First-principles data

1. exchange of ligands between VOCl$_{3}$(g) and SiH$_{3}$N(CH$_{3}$)$_{2}$(g) producing VO(N(CH$_{3}$)$_{2}$)Cl$_{2}$(g) and SiH$_{3}$Cl(g): ωB97X-D3(BJ) V-Cl distance (reacting bond in the first reactant) 2.12 Å, V-Cl Mayer bond order (reacting bond in the first reactant) 1.12, Hirshfeld charge on the V in the first reactant 0.45 e, Si-N distance (reacting bond in the second reactant) 1.72 Å, Si-N Mayer bond order (reacting bond in the second reactant) 1.11, Hirshfeld charge on the Si in the second reactant 0.34 e